Ga2MgTe2Se2 [P1] by r2SCAN+rVV10 -> electron DOS effective mass 0.27 mₑ, effective density of states for electrons at room temperature 3.5e+18 cm^-3, energy separation to the next conduction band 0.25 eV, hole effective mass mp* 0.71 mₑ, density-of-states mass md* for holes 2.1 mₑ, effective density of states for holes at room temperature 7.7e+19 cm^-3
Zn2Au4Ag [I4/mmm] by r2SCAN -> interband ε2 averaged over 800–2500 nm 54
SnRu5Zr4 [P4/mmm] by r2SCAN -> L* (CIELAB colour) 76, a* value 0.00, color parameter b* -2, C* (CIELAB color) 2
Al12Pd6La [R-3m] by r2SCAN -> average Bader volume of La 24.7 Å³, average Bader volume of Pd 28.8 Å³, average Bader volume of Al 10.5 Å³
BaCrC [P4/nmm] by r2SCAN+rVV10 -> average Bader volume of Ba 37.9 Å³, average Bader volume of Cr 10.3 Å³, average Bader volume of C 16.1 Å³
MgTlRbF6 [Imma] by r2SCAN -> convex hull distance ΔE_hull 28 meV per atom, cohesive energy per atom 3.94 eV atom⁻¹, density 4.59 g cm⁻³, spin-orbit-corrected formation energy per atom -2.835 eV atom⁻¹
SnGa [Pm-3m] by r2SCAN -> average Bader charge of Ga -0.02 e, average Bader charge of Sn 0.02 e
Zr4Ru3Pd [Pmmm] by r2SCAN -> formation energy from the elements -0.66 eV atom⁻¹
SnCrLi4O6 [C2] by r2SCAN+U -> convex hull distance ΔE_hull 36 meV per atom, density 4.41 g cm⁻³, spin-orbit-corrected formation energy per atom -2.156 eV atom⁻¹
AgSbS [Pnma] by r2SCAN+rVV10 -> single-crystal elastic constant C11 68.5 GPa, single-crystal elastic constant C12 33.0 GPa, single-crystal elastic constant C13 45.8 GPa, single-crystal elastic constant C22 70.6 GPa, single-crystal elastic constant C23 44.0 GPa, single-crystal elastic constant C33 63.9 GPa
Ce2CN4 [P-3m1] by r2SCAN shifted to the HSE06 gap -> calculated absorption threshold measured from the band-gap energy 0.09 eV, direct absorption edge (α = 10 μm⁻¹) 2.33 eV, α_direct at λ = 589 nm 0.00 per μm, limiting efficiency of a 0.5-micrometre-thick solar cell based on the direct absorption spectrum 16.3 %
Sc2Y4La [P1] by r2SCAN -> Sc 3d orbital occupancy per atom 1.7, occupied Sc 3d band centre relative to EF -0.75 eV